r2SCAN on r2SCAN+rVV10 geometries gives a C atom (bonded to 3 H and N; one of 6 alike) of intact adsorbed Ga(NMe2)3 on α-cristobalite SiO2(101) with 4.9 single silanols per nm² (coverage 0.61 per nm²) (remark: at best metastable, as a reacted form is lower) an initial-state Bader charge of C (no core hole) of 0.45 e, a Bader charge of C with the core hole (hole charge included) of -0.74 e, a gain in QTAIM electron population of the adsorbate due to the core hole (exaggerates the charge transfer) of 0.09 and a spread of the C 1s initial-state shifts across like atoms (highest minus lowest) of 0.27 eV.